Simulation summary

When a Ga atom (bonded to 4 O; to 5 O without the defect; 2.40 Å from the defect) at an O vacancy (charge 0; the missing O was bonded to 3 In and 1 Ga; nearest metals In at 1.7 Å, In at 2.0 Å, In at 2.4 Å, Ga at 2.4 Å and Ga at 3.4 Å) in amorphous In-Ga oxide (In:Ga = 1:1) is calculated with LAK on r2SCAN geometries (remark: such values missed their lab check; a learned potential made the glass), the C_Q(⁷¹Ga) is 12.0 MHz.
When a Ga atom (bonded to 5 O; 3.26 Å from the defect) at an O vacancy holding one H (charge +1; as H on metal; the missing O was bonded to 3 In and 1 Zn; nearest metals In at 2.2 Å, In at 2.3 Å, Zn at 2.5 Å, In at 2.6 Å and Ga at 3.3 Å) in non-crystalline In–Ga–Zn oxide with [In]:[Ga]:[Zn] = 4:1:1 is calculated with r²SCAN (remark: such values missed their lab check; a learned potential made the glass; the sign means little, as η is near 1), the C_Q(⁷¹Ga) is -15.9 MHz and the EFG tensor asymmetry is 0.97.
When a Ga atom (neighbours O at 1.94, 1.95, 1.99, 2.13 and 2.14 Å; H at 1.66 Å; nearest metal Zn at 2.63 Å; 1.66 Å from the defect) at an O vacancy holding two H (charge 0; as two H on metals; the missing O was bonded to 3 Ga and 1 Zn; nearest metals Ga at 1.7 Å, Ga at 2.0 Å, Ga at 2.4 Å, Zn at 2.7 Å and Ga at 3.5 Å) in non-crystalline In–Ga–Zn oxide with [In]:[Ga]:[Zn] = 1:4:1 is calculated with HSE06 on r2SCAN geometries (remark: such values missed their lab check; a learned potential made the glass), the C_Q(⁷¹Ga) is -18.9 MHz and the EFG tensor asymmetry is 0.46.
When a Ga atom (bonded to 5 O; 3.36 Å from the defect) at an O vacancy holding one H (charge +1; as H on metal; the missing O was bonded to 3 In; nearest metals In at 2.0 Å, In at 2.1 Å, In at 2.3 Å, Zn at 2.8 Å and Ga at 3.3 Å) in non-crystalline In–Ga–Zn oxide with [In]:[Ga]:[Zn] = 3:1:1 is calculated with HSE06 on r2SCAN geometries (remark: such values missed their lab check; a learned potential made the glass; includes a lasting rearrangement of the glass), the C_Q(⁷¹Ga) is 10.9 MHz.